{"formula": "hexagonal ZrScN", "sg": "P-6m2", "case": "+1.5% biaxial strain in the (11-20) plane", "xc": "PET-MAD-S 1.6 (machine-learned potential)", "volume per atom [Å3/atom]": 16.2}
{"formula": "monoclinic IrAl2", "sg": "C2/m", "xc": "DFT (r2SCAN)", "Ir-site bond length averaged over the 12 nearest neighbours [Å]": 2.760}
{"formula": "KZrSbO5", "sg": "C2/c", "case": "on the lattice of KZrPO5", "xc": "DD-RSH-CAM", "calculated minimum direct band gap [eV]": 5.593}
{"formula": "rhombohedral MgSrAsI", "sg": "R-3m", "xc": "r2SCAN+D3(BJ)", "volumetric mass density [g/cm³]": 4.114, "average distance from each atom to its closest neighbor [Å]": 2.954, "a-axis length [Å]": 4.461, "Mg-site bond length averaged over the 4 nearest neighbours [Å]": 2.694}
{"formula": "trigonal TiNbSSe3", "sg": "P3m1", "xc": "GFN1-xTB (tight binding)", "remark": "doubtful: it relaxed to a cell whose proportions differ from the given one's by over 8%", "N(E) within ~0.2 eV of EF [states/eV per atom]": 1.253}
{"formula": "tetragonal RuNbSi2", "sg": "P4/nmm", "xc": "hybrid DFT (HSE06)", "single-crystal elastic constant C33 [GPa]": 306.3, "single-crystal elastic constant C44 [GPa]": 106.9, "Poisson's ratio νH in the Hill approximation": 0.258, "isotropic aggregate VP [km s⁻¹]": 6.550, "shear sound speed (polycrystalline) [km s⁻¹]": 3.742, "Debye temperature from elastic constants [K]": 504.6}
{"formula": "SrGa4Se7", "sg": "C2/c", "xc": "vdW-DF2", "remark": "doubtful: the gap is so narrow that the bands may be inverted", "mh* (harmonic average over directions) [m_e]": 1.194}
{"formula": "orthorhombic Al2GaB2N5", "sg": "Imm2", "case": "at 2 GPa", "xc": "DFT (r2SCAN)", "volume per atom [Å3/atom]": 8.6}
{"formula": "rhombohedral ScAg2NaCl6", "sg": "R-3", "case": "+2% uniaxial strain along [1-100]", "xc": "DFT-PBEsol", "minimum optical phonon frequency ω_min at the Γ point (imaginary modes negative) [cm-1]": 35.86, "one-third of the trace of the high-frequency dielectric tensor": 3.877, "orientationally averaged refractive index in the long-wavelength limit": 1.969}
{"formula": "tetragonal NiPt2W", "sg": "I-4m2", "case": "on the lattice of TaPt2Ni", "xc": "DFT (LDA)", "N(E) within ~0.2 eV of EF [states/eV per atom]": 0.685, "average vF [10⁵ m/s]": 3.878, "highest spin moment of any atom [Bohr magnetons]": 0.000}
{"formula": "KAgAcScSe4", "sg": "P2/m", "xc": "DFT-PBEsol", "remark": "doubtful", "one-third of the trace of the high-frequency dielectric tensor": 8.086, "orientationally averaged refractive index in the long-wavelength limit": 2.844}
{"formula": "Ta2Si", "sg": "I4/mcm", "case": "-3% biaxial strain in the (001) plane", "xc": "hybrid DFT (HSE06)", "remark": "without LO-TO splitting", "ω_max(Γ) [cm-1]": 455}